Crystal; Symmetry; Case; Theory; Remark; Result
hydroxylated (0001) surface of α-Al2O3 with a bridging OH density of 15.3 nm⁻²; -; "reaction O-H* + O-WF5* → (O)2WF4* + HF (later ligand exchange; following O-H* + WF6 → O-WF5* + HF; the grafted W is bonded to one O of the surface), 1.37 nm² cell"; HSE06-D3(BJ)//r²SCAN+rVV10; not checked against measurements; "reaction energy including product desorption 0.35 eV; reaction energy, final state = products on the surface before desorption -0.37 eV; E_des (product) 0.72 eV"
the gas-phase dissociative electron attachment e⁻ + AlH3(PMe3) → AlH2(PMe3)⁻ + H; -; -; B2GP-PLYP-D3(BJ)//ωB97X-D3(BJ); not checked against measurements; reaction threshold energy from thermochemistry at 0 K 3.14 eV
gas-phase reaction SeEtCl → SeCl + Et; -; -; PBE0-D3(BJ); -; "enthalpy of bond dissociation at 298 K 251.2 kJ/mol; ΔS_rxn at 298 K and 1 bar 165 J/(mol K)"
C; No. 227; oxygen substitutional paired with a nitrogen substitutional, charge -1, atom: O with 2 C at 1.37 Å, part of the defect; PBEsol ΔSCF on r²SCAN geometries; such values missed their lab check; O 1s core-level binding energy shift relative to interstitial O in charge state 0 -1.28 eV